DFT results

According to PBE, the neutral carbon vacancy in CHf$_{2}$N$_{2}$Zr (I4/mmm, tetragonal) (30-atom host supercell) has a mean radial shift ⟨Δr⟩ of the defect's first neighbours (negative if inward) of 0.071 Å and a maximum host-atom displacement Δr$_{max}$ of 0.112 Å.

According to r²SCAN, neutral sulfur on the selenium site (site 2 of 2) in Cd$_{2}$SSe (R3m, rhombohedral) (32-atom host supercell) has a mean radial shift ⟨Δr⟩ of the defect's first neighbours (negative if inward) of -0.078 Å and a maximum host-atom displacement Δr$_{max}$ of 0.091 Å.